1. Zn<sub>4</sub>MgBa<sub>2</sub>Si<sub>3</sub> [P-4m2]: r2SCAN meta-GGA average Bader volume of Ba 25.4 Å^3, average Bader volume of Mg 8.3 Å^3, average Bader volume of Zn 19.7 Å^3, average Bader volume of Si 25.3 Å^3
2. Ti<sub>2</sub>ZrO<sub>6</sub> [Cm]: r2SCAN meta-GGA average Bader volume of Zr 10.4 Å^3, average Bader volume of Ti 6.9 Å^3, average Bader volume of O 13.3 Å^3